DFT results

formula  space group  system  theory  remark  result
zinc-blende Si0.5Ge0.5  F-43m  native silicon interstitial (Si_i), ordered phase of the alloy, minimum-energy defect configuration at each q  DD-r2SCAN  not checked against measurements  principal value of the isotropic elastic dipole tensor, P, for q = +2 and EF = E_VBM (positive = expansive) 8.7 eV
amorphous GaZnO_x (Ga/Zn = 1/5)  -  Ga atom (neighbours O at 1.82, 1.84 and 1.84 Å; nearest metal Zn at 2.88 Å; 1.71 Å from the defect) with the most spin in its sphere at an O vacancy (charge +1; the missing O was bonded to 1 Ga and 3 Zn; nearest metals Ga at 1.7 Å, Zn at 1.9 Å, Zn at 2.2 Å, Zn at 2.7 Å and Zn at 3.3 Å)  HSE06 on r2SCAN geometries  not checked against measurements; a learned potential made the glass; the structure isn't a minimum in HSE06; this method's Ga and In couplings were 30 to 70% too small in two measured radicals; the isotropic part lacks core polarization; this form is never the stable one in HSE06  isotropic component of the ⁶⁹Ga hyperfine coupling tensor 503 MHz; smallest-magnitude principal value of the ⁶⁹Ga hyperfine tensor 452 MHz; gallium-69 principal hyperfine parameter A of intermediate magnitude 456 MHz; ⁶⁹Ga hyperfine principal value (largest in magnitude) 601 MHz
rock-salt scandium antimonide  Fm-3m  DFT-r2SCAN optimised crystal structure  LAK + Boltzmann transport with a constant mean free path  the same calculation in r2SCAN missed its lab check; without dispersion, so weakly bound layers or chains may lie too far apart; the mean Hall coefficient's sign depends on the scattering that is assumed  ordinary Hall coefficient R0 in the weak-field limit at 295 K (negative for electron-like carriers) -5.33 ×10⁻¹⁰ m³/C
reaction SO2Cl2⁺(g) → SO2Cl(g) + Cl⁺(g)  -  -  ωB97M-V//ωB97X-D3(BJ)  not checked against measurements  reaction energy for dissociation at 0 K 3.73 eV
NH2 adsorbed on fluorinated rutile TiO2(110) with 5.2 terminal and 5.2 bridging F per nm²  -  non-dissociative adsorption, θ = 0.87 nm⁻²  HSE06-D3//r2SCAN+rVV10  not checked against measurements; depends on the slab's thickness; the surface is metastable, as it has a lower form  ΔE_ads (negative means binding) -0.53 eV
a-WO3 surface (4.1 OH nm⁻²) representing the native oxide of tungsten  -  reaction O-H* + HfCl4 → O-HfCl3* + HCl, supercell area 1.46 nm², p_gas = 10 Pa  transition-state theory on r2SCAN+rVV10  this method missed its lab check on sticking probabilities; one patch of a glass that a learned potential made  activation energy of the reaction from the adsorbed state, from the local Arrhenius slope at 250 °C 0.36 eV; log10(A / s⁻¹) for the reaction from the adsorbed state at 250 °C 12.6; lg(k/s⁻¹) for the reaction starting from the adsorbed state, 250 °C 9.2; log10 of the rate constant of the reverse reaction in s⁻¹ at 250 °C 11.0; log10 γ (γ = reaction probability per collision) at 250 °C 0.0
amorphous InGaZnO4 (cooled at 3 K/ps)  -  O atom (bonded to 1 In and 2 Ga; 3.20 Å from the defect) at an O vacancy (charge 0; the missing O was bonded to 2 Ga and 2 Zn; nearest metals Ga at 1.5 Å, Zn at 1.8 Å, Zn at 1.9 Å, Ga at 2.4 Å and Zn at 3.5 Å)  HSE06 on r2SCAN geometries  such values missed their lab check; a learned potential made the glass  nuclear quadrupole coupling constant C_Q of ¹⁷O 5.05 MHz
gaseous dichlorodioxomolybdenum (MoO2Cl2)  -  Cl atom (bonded to Mo; one of 2 alike), single molecule in vacuum  r2SCAN on r2SCAN+rVV10 geometries  -  Q_Bader of Cl (ground state) -0.47 e; atoms-in-molecules (AIM) charge on Cl with the core vacancy present and its charge counted 0.16 e
gas-phase reaction La(nPr)3 → LaH(nPr)2 + propene  -  -  CCSD(T)//PBE0-D3(BJ)  not checked against measurements; the saddle lies below the separated products  single-step enthalpy barrier at 298 K 74.3 kJ/mol
Σ65 (970)[001] symmetric tilt grain boundary in bcc W  -  -  r2SCAN + Landauer transport  this method missed its lab check  area-normalized resistance 1.01 fΩ m²; mean probability of electron backscattering at the interface 45.2 %; Landauer conductance per unit cross-sectional area 0.4472 ×10¹⁵ S/m²
Ti2CN  I41/amd  Co migration by the vacancy mechanism, an ordered alloy, on Ti's site, paired with a vacancy of Ti  PBEsol on r2SCAN geometries  not checked against measurements  solute–vacancy binding energy (positive = attractive) 0.25 eV
amorphous SiO2 slab terminated with OH at an areal density of 4.1 nm⁻²  -  etch step (*O)3SiF + HBr(g) → (*O)2SiBrF + *OH (HBr breaking the Si-O back bond), Si site with initial bond lengths Si-F 1.56 Å and Si-O 1.61, 1.62, 1.63 Å, breaking the 1.63 Å bond, 1.45 nm² cell  transition-state theory on HSE06-D3(BJ)//r2SCAN+rVV10 with a CCSD(T) cluster correction  r2SCAN+rVV10 missed its lab check on barriers; one patch of a glass that a learned potential made; one site of one small amorphous model; the surface is metastable, as it has a lower form  log10 reaction rate (s⁻¹ per free site, from gas, 1 Torr, 25 °C) -15.3; log10 reaction rate (s⁻¹ per free site, from gas, 1 Torr, 250 °C) -7.7; log10 reaction rate (s⁻¹ per free site, from gas, 1 Torr, 600 °C) -3.6; log₁₀ of the surface reaction rate constant k (s⁻¹) from the adsorbed state at 25 °C -14.7; log₁₀ of the surface reaction rate constant k (s⁻¹) from the adsorbed state at 250 °C -3.4; log₁₀ of the surface reaction rate constant k (s⁻¹) from the adsorbed state at 600 °C 2.5